DFT results

compound	system	theory	remark	result
methylated amorphous SiO2 (a model of SiOCH), with 2.8 Si-CH3 and 1.4 OH per nm², carrying the product of O-H* + Ru(EtCp)(dmpd) → O-Ru(EtCp)* + Hdmpd	reaction Ru(EtCp)* + H2 → RuH* + EtCpH, lateral cell area: 1.45 nm²	rev-vdW-DF2//r2SCAN+rVV10	not checked against measurements; a structure isn't fully relaxed; one patch of a glass that a learned potential made; the precursor's own reaction is doubtful; the slab may have a lower form	overall energy change of reaction from isolated reactants to isolated products 3.86 eV
neutral Zn atom interacting with a neutral La atom in vacuum	spin treatment: unrestricted, state: lowest found	scalar-relativistic r2SCAN	-	net unpaired electron count at an internuclear distance of 1.3 Å 1; net unpaired electron count at an internuclear distance of 1.4 Å 1; net unpaired electron count at an internuclear distance of 1.5 Å 1; net unpaired electron count at an internuclear distance of 1.6 Å 1; net unpaired electron count at an internuclear distance of 1.8 Å 1; net unpaired electron count at an internuclear distance of 2 Å 3
InGaZnO4 (amorphous, low density, 5.24 g/cm³)	H atom (neighbours Zn at 1.57 Å (which has 2 O), In at 2.08 Å (4 O); nearest O at 2.75 and 2.81 Å) at an O vacancy holding one H (charge 0; as H on metal; the missing O was bonded to 1 In and 2 Zn; nearest metals Zn at 1.8 Å, In at 1.9 Å, Zn at 2.1 Å, Zn at 2.5 Å and Zn at 3.2 Å)	r2SCAN meta-GGA	not checked against measurements; a learned potential made the glass; this form is never the stable one in HSE06	isotropic hyperfine coupling a_iso(¹H) 4.8 MHz; smallest-magnitude eigenvalue of the ¹H hyperfine matrix 4.0 MHz; middle eigenvalue of the ¹H hyperfine matrix (ordered by magnitude) 4.4 MHz; largest-magnitude principal value of the ¹H hyperfine tensor 6.1 MHz
wurtzite AlN co-doped with Mg (6.25% of cation sites) and W (2.08% of cation sites)	0 GPa, Al44Mg3WN48 quasirandom supercell, single configuration, one polar domain	DFT-LDA	the same calculation in r2SCAN+rVV10 missed its lab check	piezoelectric coefficient d33 7.9 pm/V; piezoelectric coefficient d31 -3.1 pm/V; piezoelectric coefficient d15 -3.1 pm/V; d33,f piezo coefficient of a clamped thin film (c-axis direction) 5.76 pm/V